Calculated properties

formula & symmetry & case & functional & longest Mn–neighbour distance in the first coordination sphere [Å] & average lateral strain [%] \\
\hline
YMn3Ga9 & C2/m & +3% uniaxial strain along [001] & DFT (PBEsol) & 2.680 & -1.021 \\
Mn5Ni & Amm2 & +3% uniaxial strain along [010] & r2SCAN meta-GGA & 2.523 & -0.999 \\